DFT results

formula; case; method; highest normal-mode frequency (harmonic) [1/cm]
aqueous [SnCl2(OH)2(H2O)2]; octahedral, singlet; B3LYP-D4/C-PCM with no outer waters; 3790
aqueous [MoCl3(OH)(H2O)2]; octahedral, triplet; B3LYP-D4/C-PCM with no outer waters; 3809